{"formula": "S adsorbate on a ferromagnetic Ni(111) slab", "case": "2.1 S atoms/nm², most stable site", "xc": "RPBE on rescaled rev-vdW-DF2 geometries", "remark": "the same calculation in rev-vdW-DF2 missed its lab check on pure metals", "sulfur chemisorption energy (gas reference: H2S minus H2, exothermic negative) [eV]": -1.60}
{"formula": "aqueous oxidation of the Si-H bond of Si(CH3)3-H (a cluster model of hydrogen-rich SiC or SiCO) by HO2⁻", "case": "3 further explicit waters, etchant at 1 mol/L, multistep oxidation", "xc": "ωB97M-V/SMD//B3LYP-D4", "remark": "this method missed its lab check", "ΔG_RC relative to isolated reactants (T = 25 °C) [kJ mol⁻¹]": 18.4, "G(TS1) − G(separated reactants) for Si–O bond formation with H transfer at 25 °C [kJ mol⁻¹]": 101.2, "ΔG for forming the first intermediate, an adduct, from the separate reactants at 25 °C [kJ mol⁻¹]": 90.3, "G(TS2) − G(separated reactants) for the Si–H bond-breaking step at 25 °C [kJ mol⁻¹]": 94.6, "relative free energy of the bond-cleaved second intermediate bearing a new group on its center (25 °C, sum of isolated reactants set to zero) [kJ mol⁻¹]": 36.1, "ΔG_TS3 (relative to separated reactants, H-O formation, O-O cleavage, T = 25 °C) [kJ mol⁻¹]": 111.5}
{"formula": "gas-phase formation of Ta(NH2)3I2 and HI from Ta(NH2)2I3 and NH3 by protonolysis", "xc": "ωB97M-V//ωB97X-D3(BJ)", "Eckart tunneling coefficient of the highest-lying transition state at 100 °C": 1, "Eckart tunneling coefficient of the highest-lying transition state at 200 °C": 1, "Eckart tunneling coefficient of the highest-lying transition state at 300 °C": 1, "Eckart tunneling coefficient of the highest-lying transition state at 400 °C": 1}
{"formula": "near-interface Ga dangling bond backed by three As, HfO2 on GaAs(110)", "case": "1.0 Å into the GaAs from interface 2, the lower (110) face of GaAs against HfO2, total charge 0, reaction: Ga• + NH3 → Ga-NH2 + H", "xc": "HISS + transition-state theory with a kT/h prefactor", "remark": "one path at one site in one model; the released atom ends up bonded, not free; not checked against measurements", "log10 of the ZPE-corrected reverse rate constant in s⁻¹ at 125 °C": -0.4, "log10 of the ZPE-corrected reverse rate constant in s⁻¹ at 400 °C": 5.3}
{"formula": "bare W(110)", "case": "O atom (bonded to C and Si, and to W of the surface; one of 2 alike) of intact adsorbed Si(OEt)4, coverage 0.88 per nm²", "xc": "r2SCAN ΔSCF on r2SCAN+rVV10 geometries", "remark": "its lab check passed, but had no case like this; partly dissociated, with a bond stretched by over 18%; at best metastable, as a reacted form is lower", "O 1s core-level binding energy (CLBE, Fermi-level reference, aligned to one measured peak) [eV]": 532.17}
{"formula": "ZnO", "case": "v_Zn-S_O complex, charge +1, spin 1/2, about C1 symmetry", "xc": "DD-PBE0 on HSE06 geometries", "net unpaired spin on all oxygen atoms combined [electrons]": 0.45, "net unpaired spin on all sulfur atoms combined [electrons]": 0.46, "net unpaired spin on all zinc atoms combined [electrons]": 0.09}
{"formula": "clean GaAs (111)B substrate with the (2×2) surface structure", "case": "reaction Si2H6(g) → SiH3* + SiH3* (dissociative adsorption) at two atoms of one trimer (bare As and bare As), 1.66 nm² cell", "xc": "ωB97M-V//r2SCAN+rVV10", "remark": "not checked against measurements", "binding energy before reaction (negative if bound) [eV]": -0.51, "reaction energy relative to the separated reactants [eV]": -0.58}
{"formula": "diamond cubic Si", "sg": "Fd-3m", "case": "Se on Si's site next to Se on Si's site, charge +1, spin 1/2, about D3d symmetry, nucleus: Si with 3 Si at 2.32 to 2.35 Å and 1 Se at 2.40 Å, with the most spin, mean of 6 alike", "xc": "r2SCAN on HSE06 geometries", "remark": "probably depends on the cell's size; sensitive to the k-mesh", "Voronoi spin population of the atom [electrons]": 0.056}
{"formula": "pristine TiN (100) facet", "case": "C atom (bonded to 2 H and 2 F) of intact adsorbed CH2F2, coverage 0.86 per nm²", "xc": "PBEsol ΔSCF on r2SCAN+rVV10 geometries", "remark": "not checked against measurements; the hole is probably overscreened in this small cell", "vacuum-referenced C 1s binding-energy shift (work function of the adsorbate-free surface added) vs. gas-phase CH2F2 (C bonded to 2 H and 2 F) [eV]": -2.80}
{"formula": "the gas-phase protolysis TaH2(CH3)Cl2 + H2 → TaH3Cl2 + CH4", "xc": "r2SCAN-D4//ωB97X-D3(BJ)", "remark": "the same calculation in ωB97M-V missed its lab check on activation energies", "enthalpic barrier at 298 K from infinitely separated reactants along the singlet reaction path [kJ mol⁻¹]": 65.6}
{"formula": "baddeleyite-type HfO2", "case": "S_O-Ca_Hf complex, charge +4, at a 3-fold site of O, C1 symmetry", "xc": "PBEsol at r2SCAN's lattice", "remark": "the structure may be metastable in r2SCAN", "average S–O bond length over 3 bonds to the defect S [Å]": 1.584}
{"formula": "system of one Ne atom and an unsupported 1H-MoSe2 monolayer with one vacant Se site in its upper face", "xc": "r2SCAN+rVV10", "remark": "r2SCAN+rVV10 missed its lab check on the few such cases measured", "adsorption energy E_ads (upper-face physisorbed state, negative if bound) [eV]": -0.086}